DFT results

compound & symmetry & case & method & remark & result \\
\hline
SAt & P$\bar{1}$, no. 2 & - & HSE06+D3(BJ) & - & mean atomic volume 35 A^3/atom \\
Ba$_3$SrAu$_2$O$_4$I$_2$ & Cm, no. 8 & - & r²SCAN & - & directionally averaged hole effective mass (harmonic mean) 5.488 m_e; highest Γ-point phonon frequency of the simulation cell 585.9 cm⁻¹; mixing energy relative to Ba$_2$AuO$_2$I and Sr$_2$AuO$_2$I in the R$\bar{3}$m structure 5.305 meV per atom \\
CaMgTe$_2$ & R$\bar{3}$m, no. 166 & - & HSE & - & calculated minimum direct energy gap 3.157 eV; directionally averaged hole effective mass (harmonic mean) 0.333 m_e \\
GaAlB$_2$As$_4$ & Amm2, no. 38 & - & r²SCAN & - & CBM effective mass 0.23 m_e \\
Ba$_4$SiGeS$_4$Se$_4$ & Pm, no. 6 & - & r²SCAN & - & lowest optical phonon frequency at Γ (imaginary shown as negative) 49.62 cm⁻¹; relative permittivity ε$_r$ (electronic contribution, averaged over directions) 4.815; n$_{avg}$ (long-wavelength limit, mean over directions) 2.194 \\
AlBN$_2$ & R3m, no. 160 & -1.5% uniaxial strain along [0001] & PET-OMat-S (machine-learned potential) & - & direction-averaged lattice contribution to the thermal conductivity at 300 K 31.19 W/m-K; κ$_L$ perpendicular to c at 300 K 30.97 W/m-K; direction-averaged lattice contribution to the thermal conductivity at 300 K with every element isotopically pure 31.59 W/m-K \\
Ni$_2$GeSi & Pmc2$_1$, no. 26 & - & GGA-PBEsol & - & electrical resistivity at 300 K 10 μΩ-cm \\
W$_2$O$_2$I$_3$Br$_5$ & P1, no. 1 & - & HSE & doubtful: it includes the strain energy of another functional's geometry & mixing energy relative to WOBr$_4$ and WOI$_4$ in the I4 structure 4.218 meV per atom \\